{"formula": "GaBr2I", "sg": "P-1, #2", "xc": "r2SCAN+D3(BJ)", "V/N [Å³ per atom]": 35.5}
{"formula": "Na2TaSBr5", "sg": "I4mm, #107", "xc": "PET-OMat-S+D3(BJ) (machine-learned potential)", "V/N [Å³ per atom]": 29.5}